KLiO (Cmce) by HSE06 -> computed VBM–CBM gap 4.27 eV
Hf4AgHg (P4/mmm), (001) surface by r2SCAN+rVV10 -> γ_surf 1.77 J/m²
Ca10As2S7 (Cmc21) by HSE06 -> computed VBM–CBM gap 1.44 eV
K4Na2LiAl3Ge2O12 (P1) by r2SCAN -> volume per atom 14.1 Å3/atom
S₄Ta₆Tl (#14) by r2SCAN -> γ (most stable face and termination) 0.16 J/m²
As₂Ni₂Yb (#129) by r2SCAN -> shear modulus G 41 GPa, Young modulus 110 GPa
HgSe₄Y₂ (#227) by r2SCAN+rVV10 -> magnetic moment per atom 0.00 μB per atom
S₅SrZn₄ (#198) by r2SCAN+rVV10 -> area-weighted mean surface energy from the Wulff construction 0.67 J/m², Wulff shape flatness 1, elongation of the equilibrium crystal shape 1, sphericity of the equilibrium crystal shape 0.98, energy of formation of a 5 nm nanocrystal -1.083 eV per atom
PbSb2O6 (P-31m) by r2SCAN -> mass density 6.83 g/cm3, E_hull (compound itself excluded from the hull) -84 meV atom⁻¹, atomization energy per atom 4.29 eV per atom
AlBMgO₄ (#62) by r2SCAN -> mass density 3.36 g/cm3, E_hull (compound itself excluded from the hull) 25 meV atom⁻¹, atomization energy per atom 6.27 eV per atom; vs measured: density 3.48 g/cm³ (sinhalite, single crystal, natural gem, some iron)
Ac₂O₇Th₂ (#227), spin polarization neglected by r2SCAN -> computed smallest valence-to-conduction band separation at the same k-point 3.00 eV
H₃NO₄ (#146) by r2SCAN+rVV10 -> shear modulus G 10 GPa, Young modulus 26 GPa
ordered Mg₀.₅Hg₀.₅Te (#166) by r2SCAN+rVV10 -> ΔEf -0.45 eV per atom
KNbTe₂ (#194) by r2SCAN+rVV10 -> mass density 5.76 g/cm3, E_hull (compound itself excluded from the hull) 43 meV atom⁻¹, atomization energy per atom 3.96 eV per atom
GaO₁₁Ti₂₁ (#160) by r2SCAN -> ΔEf -1.96 eV per atom
CaO₆Ta₂ (#60) by r2SCAN -> computed VBM–CBM gap 4.89 eV; vs measured: CaO6Ta2 (phase not stated): band gap 4.0 eV